Calculated properties

Within r²SCAN+rVV10, C14H15N3O4 (space group P-1, #2) is found to have a N 2p electron count per atom (filled states) of 3.4 and a centroid of the occupied N 2p PDOS (E_VBM = 0) of -5.34 eV. Within DFT (r2SCAN), Au4In3 (space group I4/mmm, #139) is found to have an imaginary part of the dielectric constant due to interband transitions at 0.5 eV of 116, an imaginary part of the dielectric constant due to interband transitions at 0.75 eV of 112, an imaginary part of the dielectric constant due to interband transitions at 1 eV of 68, an imaginary part of the dielectric constant due to interband transitions at 1.25 eV of 36, an imaginary part of the dielectric constant due to interband transitions at 1.5 eV of 29 and an imaginary part of the dielectric constant due to interband transitions at 2 eV of 21. Within DFT (r2SCAN), La3Ni8Sn (space group R3m, #160) (remark: metallic, and in good metals electrons carry most of the heat) is found to have a K/μ of 3.88, a compressional wave velocity of 4.16 km s⁻¹, a shear sound velocity of 1.82 km s⁻¹, an average sound speed v_avg of 2.06 km s⁻¹, a Debye temperature θ_D of 244 K and a minimum lattice thermal conductivity of 0.69 W/mK. Ca2BiGaO6 (space group P21/c, #14) was studied in DFT (r2SCAN), where its b-axis electron effective mass equals 0.53 m_e, its electron effective mass along a direction 4° from the reciprocal axis c* equals 0.64 m_e and its conduction-band effective mass at 4° from the a axis equals 0.79 m_e. Within DFT (r2SCAN), CaFe4Al8 (space group I4/mmm) is found to have an elastic tensor component C11 of 252 GPa, an elastic tensor component C12 of 22.8 GPa, an elastic tensor component C13 of 30.5 GPa, an elastic tensor component C33 of 256 GPa, an elastic tensor component C44 of 63.8 GPa and an elastic tensor component C66 of 67.1 GPa. EuAuAl (space group Pnma, #62) was studied in DFT (r2SCAN), where its computed band-gap energy equals 0.0 eV. Within DFT (r2SCAN), Mn2Rh4Ir3 (space group C2/m, #12) is found to have a mean atomic volume of 14 A^3/atom. Within r²SCAN+rVV10, NaTl2US4 (space group P2/m) is found to have a highest spin moment in any atom-centred sphere of 1.20 μ_B. Within DFT (r2SCAN), Y3Cu4Ga4 (space group Immm, #71) is found to have an EFG tensor eigenvalue V_zz for Cu of -2.54 ×10²¹ V/m², a Cu-site field-gradient asymmetry parameter of 0.00, an absolute value of eQV_zz/h at the copper nucleus of 13.5 MHz and a max. NQR freq. (Cu) of 6.77 MHz. Pd4SiP (space group Pnma) was studied in DFT (r2SCAN), where its D(E_F) equals 0.35 per eV per atom. PdCu3 (space group I4/mmm, #139) was studied in DFT (r2SCAN), where its first-neighbor distance r(Cu–Cu) equals 2.58 Å and its NN Pd–Cu separation equals 2.58 Å. La2ZnScSe5 (space group Cmc21) was studied in DFT (r2SCAN), where its Drude plasma frequency equals 2.13 eV, its Fermi velocity v_F (rms) equals 4.38 ×10⁵ m/s, its ρλ equals 49.6 ×10⁻¹⁶ Ω m², its lowest plasma frequency ω_p equals 0.64 eV, its maximum plasma frequency equals 2.89 eV and its resistivity × MFP along the best axis equals 28.0 ×10⁻¹⁶ Ω m².